DFT results

β-Si3N4(0001) with 6.0 F and 6.0 NH per nm², after replacing 1.3 N per nm² by 3 F each, removal of one surface atom as SiF4(g), 1.50 nm² cell by rev-vdW-DF2//r2SCAN+rVV10 (remark: not checked against measurements; a rebuilt layer, which a real surface needn't reach; an upper bound) => E_rem, lowest value among the sites found, any ligands sourced from the surface 3.49 eV
rearranged form of hydroxylated hexagonal La2O3(0001), with OH, after replacing 5.0 OH per nm² by Cl, removal of one surface atom as LaCl3(g), 1.20 nm² cell by RPBE//r2SCAN+rVV10 (remark: not checked against measurements; a rebuilt layer, which a real surface needn't reach; an upper bound) => E_rem, lowest value among the sites found, any ligands sourced from the surface 3.86 eV
bare Cu(110) following fluorine adsorption, 11.2 × 10¹⁴ cm⁻² F added, removal of one surface atom as CuF(g), 0.72 nm² cell by RPBE//r2SCAN+rVV10 (remark: not checked against measurements; a rebuilt layer, which a real surface needn't reach; an upper bound) => E_rem, lowest value among the sites found, any ligands sourced from the surface 2.09 eV
Si(100)(2×1)-H (one H atop each dimer atom) with 3.4 I per nm² substituted for H, removal of one surface atom as SiI(g), 1.18 nm² cell by r2SCAN+rVV10 (remark: not checked against measurements; an upper bound) => E_rem, lowest value among the sites found, any ligands sourced from the surface 6.44 eV
bare Ru(0001) following sulfur adsorption, 7.9 × 10¹⁴ cm⁻² S added, removal of one surface atom as Ru(g), 0.76 nm² cell by r2SCAN+rVV10 (remark: not checked against measurements; an upper bound) => E_rem, lowest value among the sites found, any ligands sourced from the surface 7.97 eV
initially bare Al(111), after adsorbing 14.5 Br per nm², removal of one surface atom as AlBr3(g), 0.83 nm² cell by rev-vdW-DF2//r2SCAN+rVV10 (remark: not checked against measurements; a rebuilt layer, which a real surface needn't reach; an upper bound) => E_rem, lowest value among the sites found, any ligands sourced from the surface 0.26 eV
initially clean m-ZrO2(-111) after O → 2 F exchange at 1.5 O sites per nm², removal of one surface atom as ZrF4(g), 1.33 nm² cell by r2SCAN+rVV10 (remark: not checked against measurements; an upper bound) => E_rem, lowest value among the sites found, any ligands sourced from the surface 7.96 eV
hydroxyl-covered MgO(111) with a starting bridging OH coverage of 13.1 nm⁻², after HF adsorption to 6.6 nm⁻², removal of one surface atom as H2O(g), 0.92 nm² cell by RPBE//r2SCAN+rVV10 (remark: not checked against measurements; a rebuilt layer, which a real surface needn't reach; an upper bound) => E_rem, lowest value among the sites found, any ligands sourced from the surface 0.37 eV
rearranged fluorinated β-Ga2O3(010) surface (terminal and bridging F) at an adsorbed HF coverage of 1.5 nm⁻², removal of one surface atom as H2O(g), 1.37 nm² cell by r2SCAN+rVV10 (remark: not checked against measurements; a rebuilt layer, which a real surface needn't reach; an upper bound) => E_rem, lowest value among the sites found, any ligands sourced from the surface 1.73 eV
amorphous HfO2 with a starting OH coverage of 6.7 nm⁻² and an adsorbed HCl loading of 6.7 nm⁻², removal of one surface atom as HfCl4(g), 1.20 nm² cell by HSE06//r2SCAN+rVV10 (remark: not checked against measurements; a rebuilt layer, which a real surface needn't reach; an upper bound; one patch of a glass that a learned potential made) => E_rem, lowest value among the sites found, any ligands sourced from the surface 1.80 eV
hydroxylated rutile SnO2(110), with 4.7 terminal OH and 4.7 bridging OH per nm², after adsorbing 6.2 HF per nm², removal of one surface atom as SnF4(g), 1.29 nm² cell by HSE06//r2SCAN+rVV10 (remark: not checked against measurements; an upper bound; sensitive to the slab's thickness) => E_rem, lowest value among the sites found, any ligands sourced from the surface 4.98 eV
initially bare InP(110), after adsorbing 4.1 H per nm², removal of one surface atom as InH3(g), 1.47 nm² cell by rev-vdW-DF2//r2SCAN+rVV10 (remark: not checked against measurements; an upper bound) => E_rem, lowest value among the sites found, any ligands sourced from the surface 4.88 eV
rearranged form of amorphous InGaZnO4 with OH, after adsorbing 5.2 HCl per nm², removal of one surface atom as GaCl3(g), 1.16 nm² cell by HSE06//r2SCAN+rVV10 (remark: not checked against measurements; a rebuilt layer, which a real surface needn't reach; an upper bound; one patch of a glass that a learned potential made) => E_rem, lowest value among the sites found, any ligands sourced from the surface 3.60 eV
initially bare Ir(111), after adsorbing 3.9 Br per nm², removal of one surface atom as IrBr3(g), 0.76 nm² cell by RPBE//r2SCAN+rVV10 (remark: not checked against measurements; an upper bound) => E_rem, lowest value among the sites found, any ligands sourced from the surface 5.77 eV
initially bare TiN(111), ending in Ti, after replacing 1.1 N per nm² by 3 Cl each, removal of one surface atom as Ti(g), 0.93 nm² cell by rev-vdW-DF2//r2SCAN+rVV10 (remark: not checked against measurements; an upper bound; its electronic state is in doubt) => E_rem, lowest value among the sites found, any ligands sourced from the surface 6.45 eV
HBr/α-Al2O3(0001) adsorption system (5.1 molecules nm⁻², initially clean surface), removal of one surface atom as H2O(g), 1.37 nm² cell by HSE06//r2SCAN+rVV10 (remark: not checked against measurements; an upper bound) => E_rem, lowest value among the sites found, any ligands sourced from the surface 2.22 eV
anatase TiO2(101) following replacement of oxygen by fluorine on the bare surface, 2.6 O/nm² removed and 2 F added per O, removal of one surface atom as TiF4(g), 1.16 nm² cell by r2SCAN+rVV10 (remark: not checked against measurements; an upper bound) => E_rem, lowest value among the sites found, any ligands sourced from the surface 3.68 eV
bare W(110) following fluorine adsorption, 14.2 × 10¹⁴ cm⁻² F added, removal of one surface atom as W(g), 0.85 nm² cell by RPBE//r2SCAN+rVV10 (remark: not checked against measurements; an upper bound) => E_rem, lowest value among the sites found, any ligands sourced from the surface 7.08 eV
(010)-oriented NiSi (Pnma axes, b shortest) with 14.2 bromine atoms per square nanometer adsorbed on its previously bare surface, removal of one surface atom as NiBr2(g), 1.13 nm² cell by r2SCAN+rVV10 (remark: not checked against measurements; a rebuilt layer, which a real surface needn't reach; an upper bound; the starting surface has a lower form) => E_rem, lowest value among the sites found, any ligands sourced from the surface 2.67 eV
initially bare Ni(111), after adsorbing 14.4 S per nm², removal of one surface atom as Ni(g), 0.62 nm² cell by RPBE//r2SCAN+rVV10 (remark: not checked against measurements; a rebuilt layer, which a real surface needn't reach; an upper bound; its electronic state is in doubt) => E_rem, lowest value among the sites found, any ligands sourced from the surface 4.00 eV
(0001)-oriented AlN with NH2 (θ = 0.75) and NH3 (θ = 0.25) on separate top Al atoms, after F-for-NH2 substitution at an areal density of 6.0 × 10¹⁴ cm⁻², removal of one surface atom as AlF3(g), 1.00 nm² cell by r2SCAN+rVV10 (remark: not checked against measurements; an upper bound; the polar slab has an unscreened field) => E_rem, lowest value among the sites found, any ligands sourced from the surface 8.59 eV
initially clean GaN(10-10) with 4.1 adsorbed HF molecules per nm², removal of one surface atom as GaF3(g), 0.99 nm² cell by r2SCAN+rVV10 (remark: not checked against measurements; an upper bound) => E_rem, lowest value among the sites found, any ligands sourced from the surface 7.03 eV
bare Mo(110) following sulfur adsorption, 3.6 × 10¹⁴ cm⁻² S added, removal of one surface atom as Mo(g), 0.84 nm² cell by RPBE//r2SCAN+rVV10 (remark: not checked against measurements; an upper bound) => E_rem, lowest value among the sites found, any ligands sourced from the surface 6.65 eV
F-terminated bixbyite In2O3(111) (fluorinated, 3.4 bridging F nm⁻²) with an additional 2.3 HF nm⁻² adsorbed, removal of one surface atom as InF3(g), 1.78 nm² cell by RPBE//r2SCAN+rVV10 (remark: not checked against measurements; a rebuilt layer, which a real surface needn't reach; an upper bound) => E_rem, lowest value among the sites found, any ligands sourced from the surface 2.06 eV
monolayer MoS2 + 2.9 O/nm² adsorbed, removal of one surface atom as MoO3(g), 1.40 nm² cell by r2SCAN+rVV10 (remark: not checked against measurements; an upper bound; its electronic state is in doubt; this coverage is unstable against its neighbours, or a lower structure was missed) => E_rem, lowest value among the sites found, any ligands sourced from the surface 5.25 eV
HCl/Ge(100) at a coverage of 0.8 HCl per nm², starting from the clean p(2×2) buckled-dimer surface, removal of one surface atom as GeCl(g), 1.28 nm² cell by r2SCAN+rVV10 (remark: not checked against measurements; an upper bound) => E_rem, lowest value among the sites found, any ligands sourced from the surface 4.67 eV
restructured a-SiO2 terminated by free OH after adsorption of 4.1 HCl molecules per nm², removal of one surface atom as SiCl4(g), 1.45 nm² cell by RPBE//r2SCAN+rVV10 (remark: not checked against measurements; a rebuilt layer, which a real surface needn't reach; an upper bound; one patch of a glass that a learned potential made) => E_rem, lowest value among the sites found, any ligands sourced from the surface 4.66 eV
rearranged form of bare C54-TiSi2(001), after adsorbing 7.7 Cl per nm², removal of one surface atom as SiCl4(g), 1.57 nm² cell by rev-vdW-DF2//r2SCAN+rVV10 (remark: not checked against measurements; a rebuilt layer, which a real surface needn't reach; an upper bound) => E_rem, lowest value among the sites found, any ligands sourced from the surface 2.70 eV
fluorinated wurtzite ZnO(0001) (5.6 bridging F/nm²) after substitution of 5.5 O/nm² by 2 F each, removal of one surface atom as ZnF2(g), 1.08 nm² cell by RPBE//r2SCAN+rVV10 (remark: not checked against measurements; an upper bound; the polar slab has an unscreened field) => E_rem, lowest value among the sites found, any ligands sourced from the surface 2.07 eV
Si0.5Ge0.5(100)-(2×1) bearing one H on each dimer atom, following adsorption of 2.4 HCl per square nanometre, removal of one surface atom as SiCl3(g), 1.23 nm² cell by HSE06//r2SCAN+rVV10 (remark: not checked against measurements; a rebuilt layer, which a real surface needn't reach; an upper bound; one random arrangement of the alloy) => E_rem, lowest value among the sites found, any ligands sourced from the surface 2.67 eV